Calculated properties

compound & symmetry & system & theory & result \\
\hline
orthorhombic zinc monoantimonide (010) & Pbca, orthorhombic & 3.9 Å thick film & PBE & mean distance to the nearest neighbour 2.586 Å; distance between the film's outermost nuclei 2.131 Å; shortest distance between two atoms 2.541 Å \\
HfZrN (100) & Cmmm, orthorhombic & 15.0 Å thick film & r2SCAN & mean distance to the nearest neighbour 2.222 Å; distance between the film's outermost nuclei 14.04 Å; shortest distance between two atoms 2.141 Å \\
CsRbAu$_{2}$Se$_{2}$ & - & thin film exposing the (010) face, ≈11-Å-thick layer with the outermost Rb substituted by Ag, indices in the ordered crystal's lattice basis & PBE & mean distance to the nearest neighbour 2.689 Å; height between the outermost atoms 8.744 Å; distance from a replaced site to the nearest atom of the rest of the film 2.503 Å \\
MgZnSe$_{2}$ (110) & P4/mmm, tetragonal & 13.6 Å thick film & PBE & mean distance to the nearest neighbour 2.641 Å; distance between the film's outermost nuclei 11.22 Å; shortest distance between two atoms 2.523 Å \\
Zr$_{6}$CN$_{5}$ (100) & C2/m, monoclinic & 4.9 Å thick film & PBE & mean distance to the nearest neighbour 2.234 Å; distance between the film's outermost nuclei 3.121 Å; shortest distance between two atoms 2.207 Å \\
Hf$_{3}$TiS$_{8}$ & P2/m, monoclinic & ultrathin sheet, layer number N = 1 & PBE+D3(BJ) & mean distance to the nearest neighbour 2.496 Å; height between the outermost atoms 2.975 Å; lattice constant a 3.570 Å; lattice constant b 12.33 Å \\
α-titanium (10$\bar{1}$0) & P6$_{3}$/mmc, hexagonal & 15.1 Å thick film & PBEsol & mean distance to the nearest neighbour 2.815 Å; distance between the film's outermost nuclei 13.26 Å; shortest distance between two atoms 2.794 Å \\
InScO$_{3}$ (11$\bar{2}$0) & P3m1, trigonal & 8.4 Å thick film & r2SCAN & mean distance to the nearest neighbour 2.046 Å; distance between the film's outermost nuclei 8.376 Å; shortest distance between two atoms 1.886 Å \\
WRuO$_{4}$ (010) & Cmmm, orthorhombic & 6.8 Å thick film & PBEsol & mean distance to the nearest neighbour 1.942 Å; distance between the film's outermost nuclei 6.266 Å; shortest distance between two atoms 1.937 Å \\
Al$_{4}$P$_{2}$AsSb (11$\bar{2}$0) & R3m, rhombohedral & 10.1 Å thick film & PBE & mean distance to the nearest neighbour 2.425 Å; distance between the film's outermost nuclei 9.396 Å; shortest distance between two atoms 2.323 Å \\
romarchite (tin monoxide) & - & ultrathin sheet, 4-layer-thick film & r2SCAN+D3(BJ) & mean distance to the nearest neighbour 2.222 Å; height between the outermost atoms 16.84 Å; mean spacing of the layers 4.835 Å \\
Pb3Se2Te & C2/c & (010) surface, 13.2 Å film & r2SCAN & mean distance to the nearest neighbour 2.925 Å; distance between the film's outermost nuclei 11.70 Å; shortest distance between two atoms 2.867 Å \\
Ti$_{2}$CO$_{2}$ & I$\bar{4}$m2, tetragonal & ultrathin sheet, 2-layer-thick film & PBE+D3(BJ) & mean distance to the nearest neighbour 1.879 Å; height between the outermost atoms 10.13 Å; mean spacing of the layers 5.963 Å \\
KNaTe (001) & Pnma, orthorhombic & 14.1 Å thick film & PBE & mean distance to the nearest neighbour 3.211 Å; distance between the film's outermost nuclei 12.66 Å; shortest distance between two atoms 3.016 Å \\
CoCuTe$_{4}$ (001) & P2$_{1}$/c, monoclinic & 12.7 Å thick film & PBEsol & mean distance to the nearest neighbour 2.522 Å; distance between the film's outermost nuclei 11.24 Å; shortest distance between two atoms 2.432 Å \\
SnPb$_{2}$Mg$_{3}$Se$_{6}$ (010) & C2/m, monoclinic & 6.2 Å thick film & r2SCAN & mean distance to the nearest neighbour 2.721 Å; distance between the film's outermost nuclei 4.335 Å; shortest distance between two atoms 2.592 Å \\
Nb$_{2}$As$_{3}$P (010) & Cm, monoclinic & 10.0 Å thick film & r2SCAN & mean distance to the nearest neighbour 2.536 Å; distance between the film's outermost nuclei 8.670 Å; shortest distance between two atoms 2.423 Å \\
NbW (010) & Cmme, orthorhombic & 9.1 Å thick film & PBE & mean distance to the nearest neighbour 2.745 Å; distance between the film's outermost nuclei 6.889 Å; shortest distance between two atoms 2.703 Å \\
La$_{2}$ScAlO$_{6}$ (11$\bar{2}$0) & R$\bar{3}$, rhombohedral & 11.2 Å thick film & PBE & mean distance to the nearest neighbour 2.019 Å; distance between the film's outermost nuclei 10.38 Å; shortest distance between two atoms 1.833 Å \\
monoclinic InGaO3 & C2/m & (100) surface, 19.1 Å film & PBEsol & mean distance to the nearest neighbour 1.907 Å; distance between the film's outermost nuclei 17.02 Å; shortest distance between two atoms 1.822 Å \\
α-sodium metavanadate (001) & - & 8.3 Å thick film & PBEsol & mean distance to the nearest neighbour 1.820 Å; distance between the film's outermost nuclei 7.516 Å; shortest distance between two atoms 1.624 Å \\
LaYO$_{3}$ (lanthanum yttrium oxide) & P3m1, trigonal & (11$\bar{2}$0) facet, 3.8 Å thick film & PBEsol & mean distance to the nearest neighbour 2.160 Å; distance between the film's outermost nuclei 2.425 Å; shortest distance between two atoms 2.124 Å \\
Mo$_{3}$Ag$_{2}$ (100) & C2/m, monoclinic & 6.8 Å thick film & r2SCAN & mean distance to the nearest neighbour 2.546 Å; distance between the film's outermost nuclei 4.990 Å; shortest distance between two atoms 2.495 Å \\
hexagonal indium nitride (10$\bar{1}$0) & - & 9.3 Å thick film & PBE & mean distance to the nearest neighbour 2.117 Å; distance between the film's outermost nuclei 7.255 Å; shortest distance between two atoms 2.061 Å \\